Calculated properties

| formula | functional | remark | rate per path of descending the step by exchange (25 °C) [s⁻¹] | rate per path of descending the step by exchange (100 °C) [s⁻¹] | rate per path of descending the step by exchange (250 °C) [s⁻¹] | rate per path of descending the step by exchange (400 °C) [s⁻¹] |
|---|---|---|---|---|---|---|
| single Cu adatom at a B-type step on Cu(111) with Sn in every other edge site | transition-state theory on r2SCAN+rVV10 | this method missed its lab check on barriers; the adatom is metastable, as it's lower once it enters or rearranges the surface; the added element's arrangement is assumed; the prefactor is assumed, and may be tenfold off; only a scale, as the barrier is under 3 kT | 1.5e+11 | 2.5e+11 | 4.6e+11 | 6.4e+11 |